Calculations on a free-standing 2D crystal of MnPdO₄ (C2/m, #12) (thickness 1 layer) with HISS (remark: not the ground state) yield an electron affinity of 6.20 eV.
Calculations on a (101̄1)-oriented surface of BaMg₂Ag₂Ga₂ (R3̄m, #166) (t_film = 3.9 Å) with r2SCAN yield a surface energy of 0.87 J/m2.
Calculations on RbKMnF₆ (F4̄3m, #216) with HSE06 yield a largest spin moment on one atom of 2.659 μB.
With HSE06, we obtain for Ti₃V₂C₅ (C2/m, #12) a density of states within about 0.4 eV of the Fermi level of 0.260 states/eV per atom.
Calculations on a neutral Br self-interstitial (Brᵢ) in Cs₂NbBr₂I₄ (I4/mmm, #139) (supercell of 36 atoms) with PBEsol yield a density of states within about 0.4 eV of the Fermi level of 0.685 states/eV per atom.
With SCAN, we obtain for a neutral Ru antisite on the Al site (Ru_Al) in RuRhAlSi (F4̄3m, #216) (supercell size: 32 atoms, reference: pure elements) (remark: doubtful: it includes the strain energy of another functional's geometry) a formation energy of 3.79 eV.
Calculations on TiRh₂Al₃ (P4/mmm, #123) with HSE06 yield a density of states within about 0.2 eV of the Fermi level of 0.312 states/eV per atom.
With optPBE-vdW, we obtain for TaNbW₂Se₈ (P3m1, #156) a density of states within about 0.4 eV of the Fermi level of 0.385 states/eV per atom.
With PBEsol, we obtain for the (001) surface of HgS (P42/mnm) (12.5 Å film) an electron affinity of 5.17 eV.
With rev-vdW-DF2, we obtain for a neutral In vacancy (next to 1 N) in In3Ga3N4As2 (Cm) (36-atom cell) a density of states within about 0.4 eV of the Fermi level of 0.124 states/eV per atom.
With r2SCAN, we obtain for the (100) surface of TaSiP (P4/nmm) (5.1 Å film) a mean distance to the nearest neighbour of 2.505 Å, a distance between the film's outermost nuclei of 3.538 Å and a shortest distance between two atoms of 2.463 Å.
With PBEsol, we obtain for a neutral Sn antisite on the Ge site (Sn_Ge) (site 2 of 6) in ordered Sn₀.₄Ge₀.₆ (Cm, #8) (supercell of 30 atoms) a density of states within about 0.4 eV of the Fermi level of 0.082 states/eV per atom.
Calculations on a (010)-oriented surface of Ag₂Te₃ (Immm, #71) (t_film = 8.7 Å) with PET-OMAD-S (machine-learned potential) yield a surface energy of 0.41 J/m2.
Calculations on a neutral vacant Se site (Va_Se) (site 7 of 10) in Nb₃Se₅ (P1, #1) (48-atom cell, Nb-rich growth conditions) with HSE06 (remark: doubtful: it includes the strain energy of another functional's geometry) yield a formation energy of 1.66 eV.
With r2SCAN+rVV10, we obtain for a neutral vacant Se site (Va_Se) (site 1 of 5) in Ta₂W₂S₃Se₅ (P3m1, #156) (supercell of 48 atoms) a mean outward shift of the defect site's first shell of neighbours of -0.054 Å and a largest shift of a host atom of 0.061 Å.
With r2SCAN, we obtain for a (110)-oriented surface of Zr₄Ta₂C₅ (C2/m, #12) (t_film = 9.3 Å) a work function of 2.70 eV.
Calculations on TiNiAg (I4mm, #107) with r2SCAN yield a formation energy of -0.16 eV/atom.
Calculations on a (110)-oriented surface of AgCu₃ (P4/mmm, #123) (t_film = 5.7 Å) with r2SCAN yield a density of states within about 0.2 eV of the Fermi level of 0.349 states/eV per atom.
With PBEsol, we obtain for a (100)-oriented surface of KP (P2₁2₁2₁, #19) (t_film = 15.0 Å) an electron affinity of 2.47 eV.
Calculations on a (101̄0)-oriented surface of Zn₃Se₂Te (P6₃mc, #186) (t_film = 7.1 Å) with r2SCAN yield an ionization potential of 5.44 eV.
With HSE06, we obtain for a (001)-oriented surface of Sc₆Ru₅Ge (Immm, #71) (t_film = 13.5 Å) (remark: doubtful: it includes the strain energy of another functional's geometry) a surface energy of 2.33 J/m2.
With AM05, we obtain for a neutral vacant Ru site (Va_Ru) in RuAgO₄ (C2/c, #15) (supercell size: 24 atoms, reference: pure elements) (remark: doubtful: it includes the strain energy of another functional's geometry) a formation energy of 9.37 eV.
Calculations on a (100)-oriented surface of TaNbIn (I4mm, #107) (t_film = 3.5 Å) with N12 (remark: doubtful: it includes the strain energy of another functional's geometry) yield a surface energy of 2.24 J/m2.
Calculations on A15 Nb₃Sn (Pm3̄n, #223) with vdW-DF2 yield a density of states within about 0.4 eV of the Fermi level of 1.250 states/eV per atom.
Calculations on a neutral vacant Si site (Va_Si) (next to 3 Co and 6 V) in VCoSi (P6̄2m, #189) (supercell size: 27 atoms, reference: pure elements) with HSE06 (remark: doubtful: it includes the strain energy of another functional's geometry) yield a formation energy of 4.36 eV.
Calculations on Cu replacing Au (Cu_Au) in La₂AuGa₇ (P4̄m2, #115) (1/4 substitution) with r2SCAN+SOC yield a substitution energy of 0.62 eV.
With r2SCAN, we obtain for Cu replacing Ru (Cu_Ru) in orthorhombic RuB₂ (1/8 substitution) a substitution energy of 2.94 eV.
With PET-MAD-S 1.6 (machine-learned potential), we obtain for a (001)-oriented surface of Pd₆AuIn₅ (Immm, #71) (t_film = 6.8 Å) a surface energy of 0.98 J/m2.
With PET-OMat-S (machine-learned potential), we obtain for As replacing Se (As_Se) (site 1 of 3) in ordered Mg₀.₄Cd₀.₆Se (I4̄m2, #119) (1/25 substitution) a substitution energy of 1.62 eV.
Calculations on Bi replacing Ge (Bi_Ge) in Sc₄Rh₇Ge₆ (Im3̄m, #229) (x_Bi = 16.7%) with PBEsol yield a density of states within about 0.4 eV of the Fermi level of 0.403 states/eV per atom.
Calculations on In₃AlSbP₂As (Ima2, #46) with PBEsol yield a volume of 26.9 Å³/atom.
With r2SCAN, we obtain for the (101) surface of Pt4GaSn (P4/mmm) (6.8 Å film) a calculated band gap of 0.00 eV.